Computed values

| compound | case | method | remark | segregation energy relative to the film midplane, with E_seg < 0 meaning segregation is favourable [eV per Nd] |
|---|---|---|---|---|
| vacuum-separated Hf0.5Zr0.5O2 (100) slab containing 6 cation planes and constructed from the non-centrosymmetric orthorhombic structure (space group Pca2_1) | polar c axis, alternate Hf and Zr layers, 1 × 2 in-plane cell, bare surfaces, 2 Nd-for-Hf substitution and 1 O vacancy per 51 Å² cell, dopants in the outermost cation plane at the face that had the lower vacuum level before doping | one-shot HSE06 on r2SCAN+rVV10 orbitals and geometries | the same calculation in r2SCAN+rVV10 missed its lab check; the doped film is only metastable; the doped film is only metastable with the dopants in the middle | -0.862 |